First-principles data

## GaAs(110) surface terminated by one OH per top-layer Ga and one H per top-layer As, reaction O-H* + Ti(NMe2)4 → O-Ti(NMe2)3* + HNMe2 (first ligand exchange), 1.35 nm² surface cell
ωB97M-V//r²SCAN+rVV10 results
remark: not checked against measurements
pre-reaction adsorption energy, negative when bound: -1.03 eV
reaction energy with both reactants and products at infinite separation: -1.35 eV
ΔE_rxn from the separated reactants to the separated products, at the most favourable site found: -1.85 eV
energy of reaction from isolated reactants to adsorbed products, before any product desorbs: -1.54 eV
desorption energy E_des (gaseous product): 0.19 eV

## α-cristobalite SiO₂(101) at a hydroxyl coverage of 4.9 nm⁻² (one OH per silanol Si), reaction Sn-O-H* + Ti(OMe)4 → Sn-O-Ti(OMe)3* + MeOH (next cycle's ligand exchange; following O-H* + SnCl4 → O-SnCl3* + HCl and then O-SnCl3* + H2O → O-SnCl2(OH)* + HCl and then O-SnCl2(OH)* + H2O → O-SnCl(OH)2* + HCl and then O-SnCl(OH)2* + H2O → O-Sn(OH)3* + HCl; the grafted Sn is bonded to one O and one OH of the surface), 1.63 nm² supercell
HSE06-D3(BJ)//r²SCAN+rVV10 results
remark: not checked against measurements; the starting surface has a lower form
reactant Ead (negative for exothermic adsorption): -1.90 eV
energy of the separated products relative to the separated reactants for the best site identified: -0.88 eV

## bare Nb(110), reaction Ti(NMe2)4 → Ti(NMe2)3* + NMe2* (dissociative adsorption), 1.23 nm² cell
r²SCAN+rVV10 results
remark: not checked against measurements; its electronic state is in doubt
pre-reaction adsorption energy, negative when bound: -3.04 eV

## clean (110) face of InSb, reaction Zn(C2H5)2(g) → ZnC2H5* + C2H5* (dissociative adsorption; ZnC2H5 goes to the Sb atom and C2H5 to the In atom) at two bonded surface atoms (bare In and bare Sb), 1.80 nm² surface cell
ωB97M-V//r²SCAN+rVV10 results
remark: not checked against measurements
pre-reaction adsorption energy, negative when bound: -0.99 eV
reaction energy ΔE, separated reactants → product: -1.15 eV

## hydroxylated monoclinic HfO2(-111), with 2.3 terminal OH, 2.3 bridging OH and 2.3 H2O per nm², reaction O-H* + HfCl4 → O-HfCl3* + HCl (first ligand exchange), 1.31 nm² cell
rev-vdW-DF2//r²SCAN+rVV10 results
remark: not checked against measurements; includes a rearrangement of the surface; other bonds change too
reactant Ead (negative for exothermic adsorption): -2.37 eV

## α-AlF₃(01-12) with a single AlF₃ ad-unit, ligand transfer F* + SOCl2 → Cl* + SOFCl, which hands Cl to the added Al atom (originally bonded to 5 F), 1.92 nm² surface cell
RPBE//r²SCAN+rVV10 results
remark: not checked against measurements
binding energy of the reactant on the surface before reaction (negative if bound): -0.33 eV
energy of the separated products relative to the separated reactants: 0.61 eV
energy of reaction from the isolated reactants to the adsorbed products, without desorption: 0.25 eV
desorption energy of the product molecule: 0.36 eV
ΔE (separated reactants → separated products, most stable surface structure found): 0.32 eV

## β-Si₃N₄(0001) terminated with 6.0 NH₂ and 6.0 NH groups per nm², reaction N-H* + AlH3(NEtMe2) → N-AlH2(NEtMe2)* + H2 (first ligand exchange), 1.50 nm² supercell
rev-vdW-DF2//r²SCAN+rVV10 results
remark: not checked against measurements
reactant Ead (negative for exothermic adsorption): -0.75 eV
E_rxn (non-interacting reactants to non-interacting products): -1.07 eV
energy of the separated products relative to the separated reactants for the best site identified: -1.12 eV
E(adsorbed products before desorption) − E(separated reactants): -0.78 eV

## I-Si(100) surface (2×1, 1 I on each dimer atom), etch step (*Si)2(*SiI)SiI + HF(g) → (*Si)2SiIF + *SiHI (HF breaking the Si-Si dimer bond), 1.18 nm² surface cell
r²SCAN+rVV10 results
remark: not checked against measurements; includes the strain of a crowded layer
initial-state adsorption energy Ead (negative for binding): -0.24 eV
ΔE (separated reactants → product): 0.21 eV

## Si₀.₅Ge₀.₅(100)-(2×1):H (one H per dimer atom), etch step (*Ge)(*Si)(*SiH)GeF + HF(g) → (*Ge)(*Si)GeF2 + *SiH2 (HF breaking the Ge-Si dimer bond), Ge centre, starting bond lengths Ge–F 1.77 Å, Ge–Si 2.40 Å, Ge–Si 2.46 Å, Ge–Ge 2.44 Å, 2.46 Å bond cleaved, surface area per cell 1.22 nm²
HSE06-D3(BJ)//r²SCAN+rVV10 with a ωB97M-V cluster correction results
remark: not checked against measurements; one random arrangement of the alloy
initial-state adsorption energy Ead (negative for binding): -0.50 eV
ΔE (separated reactants → product): -0.77 eV

## chlorine-passivated germanium (001) surface with 2×1 periodicity, reaction GeCl2(g) + Cl* → GeCl3* (insertion in a surface bond) at a surface Sn atom next to Ge, 2.56 nm² surface cell
ωB97M-V//r²SCAN+rVV10 with a CCSD(T) cluster correction results
remark: not checked against measurements
pre-reaction adsorption energy, negative when bound: -0.39 eV
reaction energy ΔE, separated reactants → product: -0.80 eV

## otherwise H-covered 3C-SiC(001)-2×1, reaction Si2H6(g) → SiH3* + SiH3* (dissociative adsorption) at the two atoms of one dimer (bare Si and bare Si), 1.52 nm² surface cell
rev-vdW-DF2//r²SCAN+rVV10 results
remark: not checked against measurements
pre-reaction adsorption energy, negative when bound: -0.59 eV
reaction energy ΔE, separated reactants → product: -2.76 eV

## hydroxylated m-ZrO₂(001) slab carrying 7.5 bridging OH groups per square nanometre, reaction O-H* + SiH3(NiPr2) → O-SiH3* + HNiPr2 (first ligand exchange), 1.07 nm² supercell
rev-vdW-DF2//r²SCAN+rVV10 results
remark: not checked against measurements; other bonds change too
reactant Ead (negative for exothermic adsorption): -0.79 eV
E_rxn (non-interacting reactants to non-interacting products): -0.69 eV
E(adsorbed products before desorption) − E(separated reactants): -1.35 eV
desorption energy of the gaseous byproduct: 0.66 eV

## otherwise adsorbate-free InN(10-10) surface, reaction H2O(g) + H* → OH* + H2(g) (exchange with a surface group; the molecule's H atom bonds to the surface group's H atom, and the rest of the molecule stays on the surface) at a surface In atom, 1.61 nm² surface cell
r²SCAN+rVV10 results
remark: not checked against measurements
pre-reaction adsorption energy, negative when bound: -0.92 eV
reaction energy with both reactants and products at infinite separation: -0.40 eV
energy of reaction from isolated reactants to adsorbed products, before any product desorbs: -0.49 eV
desorption energy E_des (gaseous product): 0.10 eV

## Ge(100)-(2×1), with one OH and one H on each dimer, and every OH on the same side of the row, reaction O-H* + Ta(NMe2)5 → O-Ta(NMe2)4* + HNMe2 (first ligand exchange), 1.28 nm² cell
HSE06-D3(BJ)//r²SCAN+rVV10 results
remark: not checked against measurements
pre-reaction adsorption energy, negative when bound: -1.02 eV
reaction energy with both reactants and products at infinite separation: -1.44 eV
ΔE_rxn from the separated reactants to the separated products, at the most favourable site found: -1.69 eV
energy of reaction from isolated reactants to adsorbed products, before any product desorbs: -2.30 eV
desorption energy E_des (gaseous product): 0.87 eV

## wurtzite-structured ZnO(10-10) with no adsorbates, reaction Zr(NMe2)4 → Zr(NMe2)3* + NMe2* (dissociative adsorption), 1.34 nm² surface cell
r²SCAN+rVV10 results
remark: not checked against measurements
pre-reaction adsorption energy, negative when bound: -4.16 eV
reaction energy ΔE, separated reactants → product: -4.00 eV
product energy referenced to the separated reactants, at the energetically preferred site found: -4.45 eV

## bare β-Ga2O3(010), etch step SOCl2(g) → Cl (on 2 Ga) + SOCl (on 1 Ga and 1 O) (SOCl2 breaking its S-Cl bond), 1.37 nm² cell
HSE06-D3(BJ)//r²SCAN+rVV10 results
remark: not checked against measurements; the surface is metastable, as it has a lower form
initial-state adsorption energy Ead (negative for binding): -1.22 eV
ΔE (separated reactants → product): -3.26 eV

## bare amorphous Al2O3, etch step CF4(g) → CF3 (on 1 Al and 1 O) + F (on 1 Al) (CF4 breaking its C-F bond), 1.11 nm² cell
r²SCAN+rVV10 results
remark: not checked against measurements; one patch of a glass that a learned potential made
initial-state adsorption energy Ead (negative for binding): -0.33 eV
ΔE (separated reactants → product): -2.51 eV

## GaP(110) (clean surface), reaction Sb(CH3)3(g) → Sb(CH3)2* + CH3* (dissociative adsorption; Sb(CH3)2 goes to the P atom and CH3 to the Ga atom) at two bonded surface atoms (bare Ga and bare P), 1.25 nm² supercell
rev-vdW-DF2//r²SCAN+rVV10 results
remark: not checked against measurements
reactant Ead (negative for exothermic adsorption): -1.08 eV
product energy relative to the isolated reactants: -1.38 eV

## (-111) surface of HfF₄, ligand transfer F* + HCl → Cl* + HF, which hands Cl to a top Hf atom (originally bonded to 6 F), 1.78 nm² surface cell
rev-vdW-DF2//r²SCAN+rVV10 results
remark: not checked against measurements
binding energy of the reactant on the surface before reaction (negative if bound): -0.33 eV
energy of the separated products relative to the separated reactants: 0.24 eV
energy of reaction from the isolated reactants to the adsorbed products, without desorption: -0.05 eV
desorption energy of the product molecule: 0.29 eV

## MgO(100) surface, no adsorbates or surface termination groups, reaction H2S → SH* + H* (dissociative adsorption), 1.41 nm² surface cell
rev-vdW-DF2//r²SCAN+rVV10 results
remark: not checked against measurements
pre-reaction adsorption energy, negative when bound: -0.31 eV
reaction energy ΔE, separated reactants → product: -0.47 eV

## AlN(10-10) surface with one NH₂ bonded to each topmost Al atom and one H to each topmost N atom, reaction N-AlEt2* + NH2 → N-AlEt(CH2CH2)* + NH3 (hydrogen abstraction by a radical; following N-H* + AlEt3 → N-AlEt2* + C2H6; the grafted Al is bonded to one N and one NH2 of the surface), 0.93 nm² supercell
r²SCAN+rVV10 results
remark: not checked against measurements; no other adsorption site was searched
reactant Ead (negative for exothermic adsorption): -0.41 eV

## fluorinated bixbyite In2O3(111), with 3.4 F per nm², ligand transfer F* + AlCl(CH3)2 → CH3* + AlFCl(CH3), which hands CH3 to a top In atom (originally bonded to 3 O and 3 F; already with 1 CH3 in place of as many F), 1.78 nm² cell
RPBE//r²SCAN+rVV10 results
remark: not checked against measurements; the reagent may bind far more strongly at the surface's O
binding energy of the reactant on the surface before reaction (negative if bound): -1.15 eV